Computed values

Q: What does r²SCAN give for Cu2GaAlO4 (space group P-3m1) (remark: doubtful)?
A: The hole mass (harmonic mean over directions) is 6.629 m_e.

Q: What does PET-MAD-S 1.6+D3(BJ) (machine-learned potential) give for AlGaIn₂P₄ (space group R3m, no. 160) (+1.2% uniaxial strain along [11-20])?
A: The energy relative to the unstrained cell is 0.977 meV/atom and the uniaxial stress, positive in tension is 1.151 GPa.

Task: estimate the LDA result for NiPdPt₂Si₄ (space group Pm, no. 6) (-1.5% biaxial strain in the (010) plane).
Answer: volume 13.7 Å³/atom

Task: estimate the PBE0@PBE result for AlGaInN₃ (space group Cm, no. 8).
Answer: theoretical band gap 3.11 eV

Q: What does GGA-PBE give for Ba₂O₆PbSn (space group P4/mmm, no. 123) (+1.5% biaxial strain in the (001) plane)?
A: The theoretical band gap is 0.00 eV.

Task: estimate the LAK result for Si3Ge2Sn (space group P3m1).
Answer: volume 24.2 Å³/atom

Task: estimate the r²SCAN result for a sheet of OSn (+4% biaxial strain in its plane).
Answer: electron affinity 2.50 eV

Q: What does GGA-PBE give for VNiP (space group F-43m) (+3.6% shear strain between [001] and [110])?
A: The density of states within about 0.2 eV of the Fermi level is 0.850 states/eV per atom, the mean Fermi velocity is 1.802 10⁵ m/s, the spin polarisation near the Fermi level is 57.16 % and the largest spin moment on one atom is 1.500 μB.